Calculated properties

With PBEsol, we obtain for Mn3Ni2Cu [P3m1] a magnetization M of 0.1 μ_B/atom.
Calculations on trigonal BiIrO₆Rb [P312] with MACE-MPA-0 (machine-learned potential) yield a V/N of 19 Å3/atom.
Calculations on orthorhombic Cu₃W [Pmmn] (fixed WNi₃ cell) with TM yield a DOS near EF (about ±0.4 eV) of 0.741 states/eV per atom.
Calculations on orthorhombic Cs₂PbTe₂ [Ibam] (+2.4% biaxial strain parallel to (001), zero out-of-plane strain) with B1WC yield a calculated Eg (direct) of 2.296 eV.
With HSE06, we obtain for orthorhombic AgAu [Pmma] a DOS near EF (about ±0.2 eV) of 0.241 states/eV per atom and an avg. Fermi velocity vF of 13.64 10⁵ m/s.
Calculations on cubic CaGe₂O₆Pb [Fm-3m] with MACE-MPA-0 (machine-learned potential) yield a V/N of 12 Å3/atom.
Calculations on tetragonal Al₄As₄GaSb [I-4m2] with vdW-DF3-opt1 yield a CBM effective mass of 0.10 m₀.
Calculations on tetragonal CdCs₂F₆Zn [P4/mmm] (P4/mmm ordering, 67% unlike pairs) with PBEsol yield an energy per atom referenced to the Fm-3m atomic arrangement of 7.783 meV per atom.
With PBE0-1/3, we obtain for monoclinic CdLi₄N₂ [C2/m] (+2.4% biaxial strain parallel to (0001), zero out-of-plane strain) a calculated Eg (direct) of 3.705 eV and a median photon energy of the optical transitions of 6.553 eV.
As measured, AgAlTe2 (chalcopyrite, I-42d) at ambient pressure has a band gap of 2.35 eV. With HSE06, we obtain for AgAlTe2 [I-42d] (at 3 GPa) a calculated Eg (direct) of 2.312 eV.
With CHGNet 0.3.0 (machine-learned potential), we obtain for rhombohedral Al₃As₄Ga [R3m] ((0001) plane strained biaxially by -3%) a V/N of 23 Å3/atom.
With rev-vdW-DF2, we obtain for trigonal F₂N₂O₆Ti [P-3m1] a CBM effective mass of 0.93 m₀.